* trigonal LiInHfCl6 (P-31c, trigonal): r2SCAN+rVV10 E_hull 30 meV atom⁻¹, E_coh 4.01 eV/atom, mass density 3.45 g/cm^3, E_form (SOC) -1.911 eV/atom
* trigonal NaMgVCl6 (P-31c, trigonal): DFT-HSE06 calculated minimum direct band gap 3.00 eV
* PdSnAs (P21/c): DFT-r2SCAN bulk modulus B0 98 GPa
* rhombohedral HgZnTe2 (R3m, rhombohedral): r2SCAN+rVV10 bulk modulus B0 47 GPa